Computed values

Within DFT (LDA), GeSO [Cm] (remark: doubtful: it includes the strain energy of another functional's geometry) is found to have an energy of mixing from GeS2 and GeO2 in the P63mc structure of 99.07 meV/atom.
Within MACE-MPA-0 (machine-learned potential), Ge2SO3 [Cm] (remark: doubtful: it includes the strain energy of another functional's geometry) is found to have an energy of mixing from GeS2 and GeO2 in the P63mc structure of 63.30 meV/atom.